HISS run on Sn2Ge3Se2Te3 [R3m], (11-20) surface, 4.2 Å film (remark: doubtful: it includes the strain energy of another functional's geometry) finished: surface formation energy = 0.2 J/m^2
r²SCAN run on Cd4FeOSe4 [No. 82], (100) facet, 13.6 Å thick film finished: near-EF spin polarization = -94.41 %, maximum atom-resolved spin moment = 3.419 Bohr magnetons
vdW-DF2 run on SrZn11 [I41/amd], Ga substituting for Zn (site 3 of 3), 1 in 22 (remark: doubtful: it includes the strain energy of another functional's geometry) finished: substitution energy = 0.3 eV
r²SCAN run on In3GaP3Sb [Amm2], (010) surface, 16.7 Å film finished: electron affinity = 4.2 eV